PBE0 gives PbSn5Te6 (C2/m) a volume of 33 Å³/atom. DFT (PBEsol) predicts that Mg2Zn3S4Te (R3m) (-0.75% biaxial strain in the (0001) plane) has a lowest optical phonon at the zone centre (negative if imaginary) of 22.63 cm⁻¹. r2SCAN meta-GGA gives Al2CuNi (P4/mmm) (constrained to the NiPtAl2 lattice) a density of states within about 0.2 eV of the Fermi level of 0.239 states/eV per atom, a mean Fermi velocity of 9.407 10⁵ m/s and a largest spin moment on one atom of 0.000 μB. r2SCAN meta-GGA gives IrPtZr2Si2 (Pmn21) a bulk modulus of 207 GPa. DFT (PBEsol) predicts that AlIn2N2Sb (P3m1) (remark: doubtful: the cell is unstable against strain in DFT) has an elastic constant C11 of 161.4 GPa, an elastic constant C12 of 68.26 GPa, an elastic constant C13 of 18.58 GPa, an elastic constant C33 of 75.83 GPa and an elastic constant C44 of -38.48 GPa. DFT-LDA gives CuRh2Ta (Fm-3m) a calculated band gap of 0.0 eV. r2SCAN meta-GGA gives BaFe2Sb2 (I4/mmm) (remark: not the ground state; doubtful: it relaxed to a cell whose proportions differ from the given one's by over 8%) a calculated band gap of 0.0 eV. r2SCAN meta-GGA gives AgW2Ta2 (I4/mmm) (remark: without LO-TO splitting) a top optical phonon of 190 cm-1. PBEsol+D3(BJ) gives SrN3Cl (P21/m) a volume of 16 Å³/atom. DFT (PBEsol) predicts that MgP2 (Pna21) has a static permittivity of 10. DFT (PBEsol) predicts that PtTa (R-3m) has a bulk modulus of 254 GPa. DFT (PBEsol) predicts that Li4K2AsSb (Pmm2) (remark: doubtful) has a static permittivity of 12.